When cyclo[CCCH2CH2CHCHCH2CH2]* + * → cyclo[CCCH2CH2CHCHCH2CH]* + H* over Ru(0001) is calculated with optB88-vdW//rev-vdW-DF2 (remark: the same calculation in rev-vdW-DF2 missed its lab check), the activation barrier from the adsorbed reactant is 0.44 eV.

We ran RPBE//rev-vdW-DF2 on c-C5H5(a) → c-[CCHCHCHCH](a) + H(a) on Rh(111) and found that its activation barrier from the adsorbed reactant is 1.19 eV.

We ran r²SCAN+rVV10//rev-vdW-DF2 on the reaction Mo(Cp)* → Mo(cyclo[CCHCHCHCH])* + H* on Mo(111) (remark: the same calculation in rev-vdW-DF2 missed its lab check) and found that its activation barrier from the adsorbed reactant is 1.29 eV.

We ran RPBE//rev-vdW-DF2 on the reaction CHCHCHCHC* → CCHCHCHC* + H* on Ir(211) and found that its activation barrier from the adsorbed reactant is 0.38 eV.